Simulation summary

## H-terminated Si0.5Ge0.5(100)-(2×1) (one H per dimer atom), C atom (in C4H10AlO; bonded to H, O and 2 C) of the adsorbed product of the step Si-H* + AlMe2(OiPr) → Si-AlMe(OiPr)* + CH4, coverage 0.82 per nm²
r2SCAN ΔSCF on r2SCAN+rVV10 geometries results
remark: its lab check passed, but had no case like this; one random arrangement of the alloy; the product may have lower forms
C 1s binding energy (referenced to the vacuum level of the adsorbate-free surface, calibrated to one measured line): 290.85 eV

## CH3N(C)CH(O)CHN(C)CH3(ads) → CH3N(C)CHCHO(ads) + CH3NC(ads) on Co(0001)
rev-vdW-DF2 results
remark: not checked against measurements
ΔE of reaction with adsorbates at infinite separation: -0.29 eV

## a-InGaZnO (In:Ga:Zn = 1:4:1), 13 O atoms (those within 4 Å of the defect) at interstitial H (charge -1; as H on metal; nearest metals Zn at 1.8 Å, In at 1.9 Å, Ga at 2.9 Å, Zn at 2.9 Å and In at 3.1 Å)
r2SCAN results
remark: not checked against measurements; a learned potential made the glass; usually not the lowest form at this charge; without the cell's charged background, about 0.2 eV higher per unit of positive charge
mean O 1s binding energy shift in the initial-state approximation, relative to the same atoms without the defect: -0.14 eV

## reaction Rh(C2H4)2(acac)* → Rh(C2H4)2* + acac* on Rh(111) precovered with 10.2 Si per nm², 1.57 nm² cell, acac: acetylacetonate
r2SCAN+rVV10//rev-vdW-DF2 results
remark: the same calculation in rev-vdW-DF2 missed its lab check on clean surfaces' barriers; the saddle has no imaginary mode on a rigid slab; the surface itself rearranges; the slab's lower magnetic state isn't used
saddle-point energy with respect to the gaseous reactant: -4.13 eV